Relaxed structures from a DFT study of a Si vacancy near the interface of HfO2/SiO2 on Si(110)

They can include metastable forms and reference structures, such as a clean host or a free molecule. Learned potentials proposed many of the starting structures, and made any amorphous part.

A periodic cell (H8Hf68O260Si243, charge -1, net moment 1 μB), relaxed in HSE06:
579
Lattice="10.8885 11.549 0 -10.8885 11.549 0 -0.6497 0.8591 35.8661" pbc="T T T"
Si 2.361 5.864 0.21
Si 2.372 17.405 0.216
Si -2.898 6.007 0.324
Si 1.137 7.918 0.348
Si -4.215 7.98 0.315
Si 6.685 7.978 0.29
Si -8.36 9.86 0.293
Si 2.515 9.866 0.265
Si -2.895 17.551 0.321
Si -3.025 10.046 0.371
Si 7.876 10.042 0.36
Si -4.159 15.516 0.382
Si 6.743 15.514 0.395
Si 1.148 19.459 0.354
Si -2.814 13.601 0.546
Si -8.333 13.689 0.509
Si 2.565 13.69 0.492
Si 1.076 3.947 0.579
Si -9.673 11.767 0.634
Si 1.204 11.779 0.582
Si -4.428 11.939 0.553
Si 6.474 11.934 0.551
Si 8.088 13.596 0.558
Si 1.081 15.492 0.574
Si 3.886 5.967 2.111
Si 3.895 17.512 2.126
Si -5.621 7.911 2.24
Si 5.271 7.91 2.204
Si 3.853 9.802 2.241
Si -1.589 5.984 2.319
Si -0.212 7.927 2.309
Si -7.039 9.803 2.284
Si -1.607 9.862 2.302
Si -5.585 15.614 2.29
Si 5.325 15.618 2.312
Si -1.584 17.533 2.311
Si -0.197 19.472 2.318
Si -1.582 21.414 2.29
Si -5.748 11.76 2.434
Si 5.147 11.758 2.422
Si -7.009 13.725 2.437
Si 3.899 13.73 2.405
Si -0.136 0.173 2.546
Si -1.476 2.093 2.463
Si -0.23 4.057 2.487
Si -0.159 11.724 2.471
Si -1.492 13.649 2.451
Si -0.231 15.606 2.476
Si 2.538 5.99 4.134
Si -4.321 7.897 4.222
Si 1.142 7.899 4.231
Si 6.582 7.902 4.178
Si -2.947 9.815 4.244
Si 2.527 9.799 4.214
Si 7.966 9.817 4.224
Si -4.284 15.618 4.236
Si -2.929 17.544 4.235
Si 2.553 17.538 4.152
Si 1.157 19.447 4.245
Si -2.925 6.001 4.255
Si -8.357 9.802 4.271
Si -4.306 11.737 4.287
Si 1.206 11.737 4.326
Si 6.603 11.736 4.262
Si -8.394 13.703 4.345
Si -2.957 13.668 4.284
Si 2.503 13.711 4.291
Si 7.954 13.664 4.295
Si 1.166 15.639 4.336
Si 6.626 15.618 4.268
Si 1.161 4.09 4.35
Si -9.69 11.732 4.443
Si 3.858 5.982 6.106
Si 5.226 7.89 6.096
Si 3.892 9.82 6.141
Si -5.674 15.603 6.13
Si -1.56 17.549 6.15
Si 3.87 17.527 6.136
Si -1.559 2.123 6.218
Si -1.58 5.991 6.188
Si -5.658 7.894 6.165
Si -0.203 7.9 6.169
Si -7.019 9.813 6.223
Si -1.585 9.814 6.174
Si -5.673 11.745 6.199
Si -0.219 11.743 6.175
Si 5.239 11.755 6.165
Si -1.575 13.675 6.201
Si 3.892 13.69 6.18
Si -0.217 15.616 6.24
Si 5.249 15.615 6.173
Si -0.183 19.452 6.178
Si -1.565 21.368 6.162
Si -0.217 4.066 6.259
Si 10.69 11.743 6.346
Si -7.029 13.671 6.258
Si 6.556 7.892 8.015
Si 7.914 9.807 8.044
Si 1.169 11.752 8.045
Si -4.27 15.624 7.994
Si -2.935 17.55 8.039
Si -2.937 5.987 8.108
Si 2.508 5.967 8.069
Si -4.344 7.894 8.11
Si 1.169 7.916 8.077
Si -2.981 9.814 8.089
Si 2.527 9.834 8.071
Si -4.333 11.746 8.118
Si 6.599 11.767 8.074
Si -2.955 13.673 8.12
Si 2.52 13.687 8.092
Si 7.98 13.687 8.14
Si 6.605 15.601 8.099
Si 2.524 17.516 8.101
Si 1.167 19.449 8.108
Si 1.161 4.045 8.173
Si -8.376 9.828 8.18
Si -8.399 13.654 8.206
Si 1.154 15.602 8.16
Si -9.765 11.721 8.327
Si 5.161 7.878 9.904
Si -0.255 11.732 9.882
Si -5.61 15.591 9.886
Si -1.548 17.533 9.929
Si -1.623 21.35 9.947
Si 3.851 5.936 10.014
Si -1.481 5.967 9.963
Si -5.748 7.932 10.027
Si -0.212 7.939 9.977
Si -1.618 9.831 10
Si 3.866 9.845 10.02
Si -5.711 11.718 10.035
Si 5.223 11.771 9.974
Si -1.56 13.669 10.032
Si 3.846 13.699 10.034
Si 5.267 15.586 10.032
Si -0.213 19.456 10.006
Si -1.508 2.109 10.051
Si -0.137 4.036 10.138
Si -6.981 13.701 10.09
Si -0.229 15.613 10.081
Si 3.869 17.485 10.062
Si -7.162 9.852 10.215
Si -0.282 23.23 10.268
Si 6.594 7.832 11.717
Si -4.164 15.534 11.723
Si -2.842 5.994 11.826
Si -4.246 7.866 11.812
Si 7.891 9.762 11.832
Si 1.078 11.764 11.753
Si 6.646 11.783 11.824
Si 6.827 15.556 11.822
Si -2.924 17.498 11.791
Si 1.182 7.981 11.861
Si -4.341 11.781 11.917
Si 2.322 13.737 11.864
Si 1.192 19.411 11.902
Si 2.49 6.105 11.977
Si -2.952 9.834 11.964
Si 2.491 9.907 11.96
Si -2.882 13.598 11.986
Si 8.107 13.61 11.993
Si 2.489 17.489 12.003
Si 0.976 15.624 12.122
Si 1.124 4.175 12.174
Si -8.68 9.98 12.153
Si -7.838 14.389 12.188
Si 0.088 22.987 12.691
Si -5.89 15.617 13.207
Si 5.335 15.645 13.527
Si 5.149 12 13.587
Si 3.805 13.886 13.603
Si -1.411 21.213 13.551
Si -5.574 7.977 13.702
Si 5.385 8.044 13.659
Si 4.089 9.947 13.718
Si -0.189 11.673 13.689
Si -5.834 11.91 13.719
Si -0.216 19.232 13.726
Si -1.592 5.925 13.79
Si 4.024 6.088 13.783
Si -0.114 7.768 13.775
Si -1.461 9.651 13.823
Si -6.915 9.851 13.75
Si -1.735 17.464 13.79
Si 4.019 17.528 13.811
Si -1.457 1.705 13.964
Si -0.401 3.911 14.085
Si -7.751 13.208 14.124
Si -1.718 13.415 14.083
Si -0.506 15.501 14.114
O 1.163 11.812 14.678
O -8.882 12.147 14.664
H 5.879 12.244 14.835
O -5.542 15.213 14.811
H -2.547 6.122 14.918
O 6.447 8.421 14.859
H -5.049 12.079 14.937
H -2.704 17.667 14.903
O -4.609 8.325 14.991
O 3.277 14.305 15.144
O -2.08 21.136 15.089
O 0.804 7.839 15.175
O 5.611 15.497 15.194
O 0.626 19.254 15.181
O 3.512 5.464 15.259
O -2.183 9.294 15.271
O 3.865 9.72 15.348
O 8.435 12.928 15.305
O -7.849 14.321 15.342
O 3.472 16.997 15.308
O -7.1 9.67 15.402
O -2.67 12.979 15.386
O 0.223 4.203 15.621
O 0.219 15.735 15.607
Si 7.376 9.324 15.821
Si -6.844 15.535 15.765
Si 4.094 15.561 15.845
O 0.69 21.798 15.783
Si -3.647 9.185 15.947
O 6.882 10.842 16.125
Si -9.384 11.613 16.085
O -4.04 10.742 16.188
Si 1.216 11.525 16.251
Si 0.836 20.296 16.375
O 0.39 10.15 16.463
Si 0.911 8.62 16.572
Si -3.261 12.099 16.629
Si 7.737 12.159 16.565
Si -7.503 9.799 16.931
Si 3.439 9.918 16.864
O 2.675 11.345 16.91
O -10.295 12.654 16.871
O 0.515 12.721 17.015
O -8.178 11.264 17.108
Si -0.089 16.054 17.144
O 2.266 20.18 17.142
Si -0.148 4.434 17.157
O 7.323 8.532 17.23
O 2.421 8.681 17.155
O -1.409 16.984 17.329
O -1.5 5.313 17.368
O -3.69 8.424 17.358
O 4.065 15.449 17.437
O -6.673 15.499 17.359
O -4.334 12.951 17.517
O 6.684 13.044 17.473
O -0.261 20.119 17.545
O -2.07 11.652 17.636
O 8.877 11.659 17.611
O -0.012 7.97 17.699
O 1.139 16.805 17.885
O -0.447 3.072 17.967
O 1.038 5.185 17.97
O -0.439 14.755 18.039
O -6.381 9.726 18.089
O 4.535 9.932 18.059
Si 0.554 1.86 18.282
Si 0.491 13.503 18.399
O -3.786 17.487 18.544
Si -2.224 5.716 18.727
O -3.814 5.855 18.694
Si -2.2 17.351 18.664
O -8.894 13.845 18.908
O 1.938 13.896 19.024
Hf -4 19.523 19.044
Si -4.328 13.347 19.09
Si 6.576 13.383 19.062
O -1.849 18.925 19.094
Si -0.403 19.709 19.078
O -1.881 7.298 19.165
Hf -3.992 7.92 19.195
Si -0.376 7.958 19.249
O -3.551 14.721 19.302
Hf -7.183 15.248 19.251
Hf 3.672 15.294 19.348
O 7.369 14.731 19.368
O -0.011 0.959 19.549
Hf -1.715 11.114 19.474
Hf 9.15 11.167 19.468
Si 1.314 17.222 19.462
Si 1.249 5.465 19.569
O 4.808 7.922 19.599
Si 4.244 9.49 19.611
O -0.081 12.571 19.632
O -6.061 7.866 19.742
Si -6.63 9.428 19.675
O -5.838 13.598 19.722
O 5.064 13.631 19.71
O 0.719 18.725 19.651
O 2.838 5.521 19.764
O 7.72 9.647 19.806
O 2.888 17.166 19.762
O -3.122 9.617 19.873
O 7.291 12.173 19.93
O 0.587 6.899 19.993
O -0.468 9.407 19.967
O -3.571 12.169 19.956
O -0.52 21.033 20.001
O -1.844 4.971 20.113
O 2.755 9.805 20.094
O -1.909 16.584 20.053
O -8.114 9.757 20.157
O 0.566 16.188 20.434
O -5.845 16.35 20.414
O 0.607 4.275 20.454
O 5.042 16.321 20.565
O -5.598 10.136 20.687
O 5.241 10.132 20.707
Hf -3.878 16.113 20.67
Hf -3.857 4.551 20.756
O -4.175 18.288 20.945
O -4.13 6.71 21.049
Hf -9.253 13.032 21.013
Hf 1.656 12.979 21.051
O -7.851 14.491 21.058
O 3.027 14.491 21.12
Hf 4.519 6.645 21.349
Hf 6.935 10.755 21.544
O -1.804 11.3 21.511
O 9.046 11.294 21.519
Hf 4.555 18.193 21.474
Hf -3.931 10.776 21.579
O -7.709 12.031 21.749
O 3.229 12.02 21.775
Hf -0.745 4.571 21.917
Hf -6.276 13.642 21.933
Hf 4.634 13.656 21.948
Hf -0.779 16.402 21.908
O 3.102 7.953 21.964
O -10.15 11.195 21.982
O 0.768 11.184 21.955
O -4.496 14.632 22.018
O -1.285 7.509 22.139
Hf -8.384 10.005 22.144
Hf 2.527 9.987 22.111
O 6.437 14.6 22.084
O -1.308 18.877 22.063
O 3.156 19.526 22.081
Hf -0.883 20.933 22.189
Hf -0.842 9.479 22.25
O -2.736 5.022 22.532
O -2.853 16.594 22.5
O -3.051 20.719 22.498
O -3.066 9.237 22.605
O -5.216 12 22.602
O 5.706 12.008 22.606
O -1.432 2.811 22.694
O 3.441 5.573 22.742
O -1.375 14.565 22.681
O 1.033 2.156 22.787
Hf -3.084 7.132 22.818
O 1.055 13.684 22.794
O 3.434 17.135 22.829
Hf -3.17 18.665 22.77
O 0.546 5.53 22.948
O 0.96 20.308 22.908
O 1 8.799 22.96
O 0.597 17.112 23.028
O -5.222 7.398 23.134
O 5.617 7.401 23.058
Hf 10.176 12.379 23.217
Hf -0.751 12.498 23.204
Hf 1.806 6.969 23.405
Hf 1.835 18.542 23.485
O 3.816 10.005 23.736
O -7.116 14.431 23.677
O 3.792 14.432 23.705
Hf -3.279 14.547 23.695
O -7.076 10.039 23.759
O -2.648 12.633 23.771
Hf 7.611 14.402 23.774
O -1.075 10.564 23.896
O 8.279 12.478 23.936
O -1.09 21.984 23.855
O -4.891 16.254 24.427
Hf 4.983 11.66 24.548
O 6.002 16.213 24.464
Hf -6.857 16.381 24.485
Hf 4.04 16.357 24.542
Hf -5.988 8.505 24.62
Hf 4.907 8.479 24.601
O -4.579 10.135 24.64
O 6.313 10.111 24.594
Hf -5.878 11.703 24.567
Hf -8.953 13.828 24.709
Hf 1.923 13.845 24.713
O -2.54 18.305 24.734
O -2.534 6.691 24.761
O 3.352 7.097 24.786
O -4.809 13.445 24.782
O 6.079 13.392 24.809
O 3.367 18.682 24.879
O -10.643 12.65 24.987
O 0.184 12.758 24.991
O 2.117 4.259 25.24
O 3.138 12.32 25.231
O 0.711 6.768 25.339
O -7.719 12.332 25.25
O 2.111 15.817 25.27
Hf -2.595 10.482 25.416
Hf 8.311 10.555 25.399
O 0.709 18.369 25.385
O -2.915 15.101 25.624
O -2.924 3.491 25.663
Hf -3.73 5.431 26.02
O -4.996 7.077 26.013
O -1.179 9.155 25.953
Hf -3.719 17.012 25.997
O -5.016 18.642 25.981
O -1.156 20.78 26.019
Hf -1.061 7.282 26.109
Hf -1.075 18.901 26.121
O -1.992 12.007 26.422
O 8.938 12.016 26.49
O 3.915 5.41 26.628
O -6.359 9.229 26.592
O 4.51 9.224 26.567
O -5.6 11.805 26.633
O 5.239 11.791 26.613
Hf -4.409 13.909 26.717
O 3.912 16.946 26.659
Hf 1.786 5.657 26.776
Hf 6.45 13.875 26.754
Hf 1.769 17.218 26.806
O -9.265 13.596 26.871
O 1.611 13.595 26.872
Hf -0.093 12.083 27.018
O -3.497 9.823 27.096
O 7.363 9.871 27.055
Hf -10.948 12.061 27.055
O -6.449 14.11 27.202
O 4.418 14.101 27.214
O -2.28 6.105 27.325
O -2.292 17.699 27.318
Hf 4.46 7.337 27.443
O -9.124 10.828 27.378
O 1.724 10.837 27.351
Hf 3.249 12.343 27.392
Hf -7.608 12.352 27.404
O -4.638 15.837 27.385
O 6.248 15.8 27.423
Hf -6.422 7.333 27.45
O 0.173 4.682 27.569
O 2.446 7.537 27.583
O 0.155 16.233 27.576
O 2.452 19.079 27.622
Hf -5.154 10.202 27.914
Hf 5.712 10.209 27.893
O -0.129 7.427 27.982
O -0.129 18.98 27.998
Hf 1.115 9.039 28.259
Hf 1.133 20.587 28.287
O -0.432 13.319 28.445
Hf -6.458 15.734 28.417
Hf 4.411 15.731 28.432
O -0.391 1.76 28.481
O 2.491 4.547 28.454
O -0.498 10.463 28.474
O 6.839 13.107 28.501
O -4.027 13.214 28.499
O 2.469 16.091 28.473
O -0.458 22.02 28.52
Hf 1.061 3.052 28.692
Hf 1.038 14.596 28.694
O -5.558 8.506 28.938
O 5.332 8.51 28.917
Hf -1.102 5.673 28.986
O -6.579 11.437 29.01
O 4.277 11.427 28.996
Hf -1.118 17.231 28.982
O -5.972 17.618 29.015
O 4.912 17.611 29.024
O -8.242 13.374 29.258
O 2.621 13.369 29.259
O -2.617 4.615 29.725
O -2.844 11.302 29.652
O 8.081 11.275 29.717
O -2.637 16.177 29.728
Si -1.375 10.657 29.835
Si -1.329 22.205 29.884
Si -3.566 12.722 29.951
Si 7.317 12.676 29.973
O 0.211 4.339 30.136
O 1.734 8.951 30.066
O 0.19 15.883 30.135
O 1.757 20.509 30.092
O -6.216 14.847 30.328
O 4.673 14.829 30.332
O -1.658 9.197 30.367
O -1.582 20.737 30.409
O -1.165 6.758 30.639
Hf -5.536 7.227 30.635
Hf 5.361 7.235 30.621
Hf -6.782 12.686 30.593
Hf 4.093 12.674 30.579
O -2.544 13.749 30.635
O 8.32 13.737 30.632
O -1.171 18.289 30.652
O -0.484 11.517 30.865
O 6.019 12.432 30.893
O -4.854 12.472 30.885
O -0.437 23.064 30.912
O -3.672 7.573 31.019
O -3.665 19.16 30.996
Si -2.719 3.739 31.068
Si -2.721 15.299 31.072
Si -2.112 7.917 31.212
Si -2.1 19.463 31.224
O -6.897 8.391 31.403
O 3.976 8.386 31.365
Si 2.386 8.488 31.492
Si 2.399 20.047 31.521
O 0.44 2.331 31.675
Si 0.055 3.908 31.711
O 0.406 13.873 31.669
Si 0.043 15.457 31.712
Si -5.704 15.601 31.725
Si 5.187 15.592 31.726
O 4.833 17.14 31.695
O -6.038 17.154 31.694
O 1.771 7.058 31.932
O -4.107 15.444 31.879
O 6.785 15.453 31.872
O 1.781 18.614 31.949
O -1.5 4.084 32.1
O 3.276 11.794 32.13
Si -0.248 12.455 32.143
O -1.508 15.65 32.11
O -7.582 11.794 32.152
Si -11.092 12.469 32.176
O 1.996 9.527 32.649
O 1.089 4.681 32.675
O 1.092 16.225 32.665
O 2.005 21.09 32.675
O -1.925 8.32 32.766
O -6.479 14.685 32.84
O 4.426 14.677 32.847
O -1.938 19.847 32.785
O -1.631 12.652 32.953
O 9.304 12.682 32.981
Si 2.264 11.037 33.142
O 0.839 11.782 33.109
Si 1.26 6.215 33.202
Si -8.593 11.046 33.174
O -10.007 11.816 33.159
Si 1.27 17.755 33.207
O -0.215 6.623 33.686
O -0.203 18.165 33.691
Si -1.34 7.682 34.107
Si -1.333 19.215 34.119
O 2.235 6.431 34.497
Si -1.952 12.7 34.53
Si 8.943 12.696 34.549
Si -6.555 14.632 34.473
Si 4.344 14.625 34.476
O 2.245 17.963 34.504
O -8.148 10.937 34.742
O 2.713 10.939 34.707
O -2.502 6.908 34.917
O -2.744 11.338 34.932
O 8.124 11.337 34.899
O -2.487 18.428 34.927
H -5.769 8.801 34.993
O -0.654 8.837 35.008
H 5.147 8.806 34.956
O -5.876 13.262 35.024
O 5.022 13.255 35.025
O -2.765 14.041 34.954
O 8.138 14.045 34.964
O -8.091 14.639 34.976
O 2.8 14.631 34.955
O -5.786 15.979 34.965
O 5.105 15.969 34.988
O -0.65 20.373 35.02
O -0.529 12.799 35.245
O -0.556 1.197 35.329
H -0.518 4.632 35.307
H -0.508 16.179 35.297
